DFT results

r²SCAN-L gives Ti2Co (space group I4/mmm) (+1.2% uniaxial strain along [110]) a net magnetic moment μ of 0.1 Bohr magnetons per atom. r2SCAN gives CuCd₂GaTe₄ (space group Pmn2₁, #31) a theoretical band gap of 0.8 eV. r²SCAN+D3(BJ) gives ScSbSeTe2 (space group R3m) a theoretical lowest direct band-gap energy E_dir of 0.738 eV. HSE06 gives SrCuSeF (space group P4/nmm, #129) (+1.5% biaxial strain in the (001) plane, other dimensions held) a photon energy at which the absorption coefficient reaches 10 μm⁻¹ of 3.469 eV, an optical reflectance for 589 nm light of 17.44 %, a n(589 nm) of 2.434, an extinction coefficient κ (λ = 589 nm) of 0.000, a n(193 nm) of 1.993 and an extinction coefficient κ (λ = 193 nm) of 1.067. PBEsol predicts that Na₃AsS₄ (space group Pmn2₁, #31) has a mean atomic volume of 27 Å3/atom. v2-sregTM gives Fe₄Co₄PtNi (space group Amm2, #38) (at 10 GPa) an electronic DOS in a window of about ±0.2 eV centered on the Fermi energy of 0.848 states/eV per atom, a spin polarization near the Fermi level of -41.71 % and a largest atomic spin magnetic moment of 2.668 μB. HSE06 gives Si5Ge4Sn (space group Imm2) a maximum first-shell Ge–neighbour separation r_max of 2.578 Å. N12 gives Fe₇Pt (space group I4/mmm, #139) a mean atomic volume of 12 Å3/atom. rev-vdW-DF2 gives CTe₂ (space group P3̄m1, #164) (remark: doubtful: it includes the strain energy of another functional's geometry) a ΔE relative to Ibam of 177.0 meV atom⁻¹. r2SCAN predicts that NbCr8 (space group I4/mmm) has a theoretical density of 7.827 g/cm3, a mean nearest-neighbour (NN) spacing of 2.414 Å, a cell parameter a of 8.656 Å, a lattice parameter c of 2.882 Å and an average distance from the Nb site to its 8 nearest neighbors of 2.576 Å. MACE-MPA-0 (machine-learned potential) gives Hf₂Ni₃Cu₃ (space group R32, #155) a mean atomic volume of 14 Å3/atom. SevenNet-0 (machine-learned potential) predicts that Mn₃CoNi₄ (space group I4/mmm, #139) (remark: doubtful: it relaxed to a cell whose proportions differ from the given one's by over 8%) has an arithmetic mean of the Voigt and Reuss shear moduli of 36.10 GPa, a Hill Young's modulus EH of 98.60 GPa, a stiffness matrix element C11 of 159.4 GPa, a stiffness matrix element C12 of 76.60 GPa, a stiffness matrix element C13 of 131.3 GPa and a stiffness matrix element C33 of 183.7 GPa. HSE06 predicts that TiWCo₄Ag₂ (space group P4̄m2, #115) has a formation energy from the elements of 0.7 eV atom⁻¹. MVS gives Ba₄YSbO₈ (space group Cmmm, #65) a theoretical lowest direct band-gap energy E_dir of 3.936 eV. SevenNet-0 (machine-learned potential) gives AlB₃N₃P (space group Amm2, #38) a formation energy from the elements of -0.5 eV atom⁻¹. PBEsol predicts that Mn₃Ni₂Cu (space group P3m1, #156) has a theoretical density of 9.119 g/cm3, a mean nearest-neighbour (NN) spacing of 2.394 Å, a cell parameter a of 2.458 Å, a lattice parameter c of 12.03 Å and an average distance from the Mn site to its 12 nearest neighbors of 2.441 Å.